With DFT-PBEsol, we obtain for MnSn$_{4}$Se$_{5}$ (I4) a net spin moment of 0.5 μB/atom.